Computed values

Within r²SCAN, a chlorine dopant on a selenium site in Ca4N2Se in Cmcm (on 1 of 4 sublattice sites) is found to have a calculated max. energy gap near E_F of 0.638 eV and a calculated electronic gap between occupied and empty levels of 0.000 eV.